First-principles data

Compound & Space group & Case & Method & Remark & Result \\
\hline
PtNi8CuSn2 & P3m1 & - & PET-OMat-S (machine-learned potential) & - & elastic stiffness constant C$_{11}$ 269.5 GPa; elastic stiffness constant C$_{12}$ 144.9 GPa; elastic stiffness constant C$_{13}$ 103.3 GPa; elastic stiffness constant C$_{33}$ 284.0 GPa; elastic stiffness constant C$_{44}$ 21.78 GPa \\
rock-salt NpP & - & - & r2SCAN & doubtful & elastic stiffness constant C$_{11}$ 211.0 GPa; elastic stiffness constant C$_{12}$ 101.8 GPa; elastic stiffness constant C$_{44}$ -14.60 GPa \\
magnesium tin sulfide (MgSn$_4$S$_5$) & I4/m & - & r2SCAN & doubtful: the cell is unstable against strain in DFT & elastic stiffness constant C$_{11}$ 77.04 GPa; elastic stiffness constant C$_{12}$ 16.17 GPa; elastic stiffness constant C$_{13}$ 20.58 GPa; elastic stiffness constant C$_{33}$ 116.1 GPa; elastic stiffness constant C$_{44}$ -63.75 GPa \\
copper vanadium fluoride (CuVF$_6$) & R$\bar{3}$ & - & CHGNet 0.3.0 (machine-learned potential) & - & elastic stiffness constant C$_{11}$ -9.58 GPa; elastic stiffness constant C$_{12}$ -12.57 GPa; elastic stiffness constant C$_{13}$ -4.16 GPa; elastic stiffness constant C$_{33}$ 30.51 GPa; elastic stiffness constant C$_{44}$ -20.36 GPa \\
RbLiAg2Te2 & P-3m1 & - & PET-MAD-S 1.6 (machine-learned potential) & - & elastic stiffness constant C$_{11}$ 47.80 GPa; elastic stiffness constant C$_{12}$ 27.64 GPa; elastic stiffness constant C$_{13}$ 13.33 GPa; elastic stiffness constant C$_{33}$ 41.05 GPa; elastic stiffness constant C$_{44}$ -16.68 GPa \\
Ru$_2$CoPt$_4$Cu intermetallic & P4/mmm & - & PBEsol & - & elastic stiffness constant C$_{11}$ 375.3 GPa; elastic stiffness constant C$_{12}$ 234.3 GPa; elastic stiffness constant C$_{13}$ 202.4 GPa; elastic stiffness constant C$_{33}$ 382.2 GPa; elastic stiffness constant C$_{44}$ 137.8 GPa; ν$_H$ 0.308 \\
ZnPb4S5 & R-3m & - & MACE-MPA-0 (machine-learned potential) & - & elastic stiffness constant C$_{11}$ 23.40 GPa; elastic stiffness constant C$_{12}$ 91.26 GPa; elastic stiffness constant C$_{13}$ 45.05 GPa; elastic stiffness constant C$_{33}$ 85.09 GPa; elastic stiffness constant C$_{44}$ 15.28 GPa \\
yttrium vanadium selenide (YVSe$_4$) & I4$_1$/a & - & PET-OMAD-S (machine-learned potential) & - & elastic stiffness constant C$_{11}$ 89.48 GPa; elastic stiffness constant C$_{12}$ 55.96 GPa; elastic stiffness constant C$_{13}$ 49.86 GPa; elastic stiffness constant C$_{33}$ 85.76 GPa; elastic stiffness constant C$_{44}$ 10.40 GPa \\
CsNaBr2 & P4/nmm & - & PET-OMAD-S (machine-learned potential) & doubtful: the cell is unstable against strain in DFT & elastic stiffness constant C$_{11}$ -18.73 GPa; elastic stiffness constant C$_{12}$ 52.39 GPa; elastic stiffness constant C$_{13}$ 4.26 GPa; elastic stiffness constant C$_{33}$ 23.19 GPa; elastic stiffness constant C$_{44}$ 2.64 GPa \\
Fe$_6$GaCd intermetallic & P4/mmm & - & r2SCAN & doubtful: the cell is unstable against strain in DFT & elastic stiffness constant C$_{11}$ 135.2 GPa; elastic stiffness constant C$_{12}$ 153.2 GPa; elastic stiffness constant C$_{13}$ 141.5 GPa; elastic stiffness constant C$_{33}$ 163.4 GPa; elastic stiffness constant C$_{44}$ 113.0 GPa \\
Ni3Fe4 & I4/mmm & - & MEAM (force field) & - & elastic stiffness constant C$_{11}$ 158.4 GPa; elastic stiffness constant C$_{12}$ 186.2 GPa; elastic stiffness constant C$_{13}$ 152.3 GPa; elastic stiffness constant C$_{33}$ 224.5 GPa; elastic stiffness constant C$_{44}$ 103.2 GPa \\
titanium molybdenum carbide (Ti$_2$Mo$_2$C$_3$) & R3m & - & MACE-MPA-0 (machine-learned potential) & - & elastic stiffness constant C$_{11}$ 447.5 GPa; elastic stiffness constant C$_{12}$ 178.4 GPa; elastic stiffness constant C$_{13}$ 139.5 GPa; elastic stiffness constant C$_{33}$ 356.5 GPa; elastic stiffness constant C$_{44}$ -6.46 GPa \\
Cl$_4$Si & I$\bar{4}$3m & - & vdW-DF-cx & - & elastic stiffness constant C$_{11}$ 2.76 GPa; elastic stiffness constant C$_{12}$ 3.84 GPa; elastic stiffness constant C$_{44}$ 4.07 GPa \\
Hf$_5$Mn$_4$Ru intermetallic & P4/mmm & - & PBEsol & - & elastic stiffness constant C$_{11}$ 315.6 GPa; elastic stiffness constant C$_{12}$ 103.1 GPa; elastic stiffness constant C$_{13}$ 107.0 GPa; elastic stiffness constant C$_{33}$ 313.8 GPa; elastic stiffness constant C$_{44}$ 59.00 GPa; ν$_H$ 0.312 \\
SrPdO3 & P63/mmc & - & SevenNet-0 (machine-learned potential) & - & elastic stiffness constant C$_{11}$ 133.9 GPa; elastic stiffness constant C$_{12}$ 61.01 GPa; elastic stiffness constant C$_{13}$ 44.01 GPa; elastic stiffness constant C$_{33}$ 117.9 GPa; elastic stiffness constant C$_{44}$ -21.16 GPa \\
AsBiLu$_2$ & P4/nmm & - & PBEsol & doubtful: the cell is unstable against strain in DFT & elastic stiffness constant C$_{11}$ -63.91 GPa; elastic stiffness constant C$_{12}$ 161.2 GPa; elastic stiffness constant C$_{13}$ 29.82 GPa; elastic stiffness constant C$_{33}$ 78.05 GPa; elastic stiffness constant C$_{44}$ -0.29 GPa \\
rhodium palladium arsenide (RhPdAs) & P4/nmm & - & SevenNet-l3i5 (machine-learned potential) & - & elastic stiffness constant C$_{11}$ 164.0 GPa; elastic stiffness constant C$_{12}$ 107.3 GPa; elastic stiffness constant C$_{13}$ 136.5 GPa; elastic stiffness constant C$_{33}$ 256.8 GPa; elastic stiffness constant C$_{44}$ -54.34 GPa \\
ruthenium indium fluoride (RuInF$_6$) & R$\bar{3}$m & - & SevenNet-l3i5 (machine-learned potential) & not the ground state & elastic stiffness constant C$_{11}$ 18.24 GPa; elastic stiffness constant C$_{12}$ 12.62 GPa; elastic stiffness constant C$_{13}$ 7.00 GPa; elastic stiffness constant C$_{33}$ 24.88 GPa; elastic stiffness constant C$_{44}$ 4.04 GPa \\
CrPtGa & P3m1 & - & MACE-MPA-0 (machine-learned potential) & doubtful: the cell is unstable against strain in DFT & elastic stiffness constant C$_{11}$ 207.6 GPa; elastic stiffness constant C$_{12}$ 130.6 GPa; elastic stiffness constant C$_{13}$ 95.41 GPa; elastic stiffness constant C$_{33}$ 272.8 GPa; elastic stiffness constant C$_{44}$ 19.25 GPa \\
indium nitride (InN) & P$\bar{6}$m2 & - & PBEsol & doubtful: the cell is unstable against strain in DFT & elastic stiffness constant C$_{11}$ 284.9 GPa; elastic stiffness constant C$_{12}$ 103.3 GPa; elastic stiffness constant C$_{13}$ 36.13 GPa; elastic stiffness constant C$_{33}$ 495.3 GPa; elastic stiffness constant C$_{44}$ -34.17 GPa \\
TaNi intermetallic & Pm$\bar{3}$m & - & r2SCAN & doubtful: the cell is unstable against strain in DFT & elastic stiffness constant C$_{11}$ 202.7 GPa; elastic stiffness constant C$_{12}$ 239.7 GPa; elastic stiffness constant C$_{44}$ 20.94 GPa \\
lithium tantalum bismuth selenide (Li$_2$TaBiSe$_6$) & R$\bar{3}$ & - & PET-OMat-S (machine-learned potential) & - & elastic stiffness constant C$_{11}$ 45.18 GPa; elastic stiffness constant C$_{12}$ 20.99 GPa; elastic stiffness constant C$_{13}$ 34.98 GPa; elastic stiffness constant C$_{33}$ 63.64 GPa; elastic stiffness constant C$_{44}$ -3.87 GPa \\
MoAl8 & I4/mmm & - & PET-OMat-S (machine-learned potential) & - & elastic stiffness constant C$_{11}$ 76.08 GPa; elastic stiffness constant C$_{12}$ 126.2 GPa; elastic stiffness constant C$_{13}$ 70.50 GPa; elastic stiffness constant C$_{33}$ 136.6 GPa; elastic stiffness constant C$_{44}$ 11.21 GPa \\
Pd$_3$AgCu$_2$Au$_2$ intermetallic & R3m & - & EAM (force field) & - & elastic stiffness constant C$_{11}$ 203.9 GPa; elastic stiffness constant C$_{12}$ 123.8 GPa; elastic stiffness constant C$_{13}$ 94.17 GPa; elastic stiffness constant C$_{33}$ 230.0 GPa; elastic stiffness constant C$_{44}$ 14.58 GPa \\
LuCuBi$_2$ intermetallic & P4/nmm & - & SevenNet-0 (machine-learned potential) & - & elastic stiffness constant C$_{11}$ 76.83 GPa; elastic stiffness constant C$_{12}$ 77.39 GPa; elastic stiffness constant C$_{13}$ 48.02 GPa; elastic stiffness constant C$_{33}$ 72.52 GPa; elastic stiffness constant C$_{44}$ 8.10 GPa \\
Ge$_2$Pt$_2$Si & R3m & - & PET-OMAD-S (machine-learned potential) & - & elastic stiffness constant C$_{11}$ 114.0 GPa; elastic stiffness constant C$_{12}$ 90.62 GPa; elastic stiffness constant C$_{13}$ 72.18 GPa; elastic stiffness constant C$_{33}$ 157.9 GPa; elastic stiffness constant C$_{44}$ -16.47 GPa \\
SrPbCr2O8 & I-4m2 & on the lattice of SrCaCr2O8 & PBEsol & - & elastic stiffness constant C$_{11}$ 157.6 GPa; elastic stiffness constant C$_{12}$ 35.42 GPa; elastic stiffness constant C$_{13}$ 59.06 GPa; elastic stiffness constant C$_{33}$ 232.5 GPa; elastic stiffness constant C$_{44}$ 19.51 GPa \\
bismuth niobium oxide (BiNbO$_4$) & I4$_1$/a & - & CHGNet 0.3.0 (machine-learned potential) & doubtful: the cell is unstable against strain in DFT & elastic stiffness constant C$_{11}$ 171.2 GPa; elastic stiffness constant C$_{12}$ 102.3 GPa; elastic stiffness constant C$_{13}$ 80.74 GPa; elastic stiffness constant C$_{33}$ 154.8 GPa; elastic stiffness constant C$_{44}$ 30.76 GPa \\
Mn2Pd3Al & P4mm & - & PET-OMat-S (machine-learned potential) & - & elastic stiffness constant C$_{11}$ 113.8 GPa; elastic stiffness constant C$_{12}$ 134.7 GPa; elastic stiffness constant C$_{13}$ 107.7 GPa; elastic stiffness constant C$_{33}$ 176.8 GPa; elastic stiffness constant C$_{44}$ 65.71 GPa \\
MnFeHfGa2 & I-4m2 & - & PET-OMat-S (machine-learned potential) & doubtful: the cell is unstable against strain in DFT & elastic stiffness constant C$_{11}$ 120.3 GPa; elastic stiffness constant C$_{12}$ 147.0 GPa; elastic stiffness constant C$_{13}$ 74.31 GPa; elastic stiffness constant C$_{33}$ 202.4 GPa; elastic stiffness constant C$_{44}$ 69.23 GPa \\
Au3Cu2 & P-3m1 & - & MACE-MPA-0 (machine-learned potential) & - & elastic stiffness constant C$_{11}$ 132.3 GPa; elastic stiffness constant C$_{12}$ 116.0 GPa; elastic stiffness constant C$_{13}$ 73.88 GPa; elastic stiffness constant C$_{33}$ 190.8 GPa; elastic stiffness constant C$_{44}$ 12.68 GPa \\
lithium lanthanum nickel silicide (LiLaNiSi) & F$\bar{4}$3m & - & PBEsol & doubtful: the cell is unstable against strain in DFT & elastic stiffness constant C$_{11}$ 170.7 GPa; elastic stiffness constant C$_{12}$ 51.08 GPa; elastic stiffness constant C$_{44}$ -18.57 GPa \\